First-principles data

Q: What does ωB97X-D3(BJ) give for the homogeneous gas reaction in which MoF5 and AlH(CH3)2 swap ligands to yield MoHF4 and Al(CH3)2F?
A: The Mo-F distance (reacting bond in the first reactant) is 1.81 Å, the Mo-F Mayer bond order (reacting bond in the first reactant) is 0.96, the Hirshfeld charge on the Mo in the first reactant is 1.08 e, the Al-H distance (reacting bond in the second reactant) is 1.59 Å, the Al-H Mayer bond order (reacting bond in the second reactant) is 0.94 and the Hirshfeld charge on the Al in the second reactant is 0.55 e.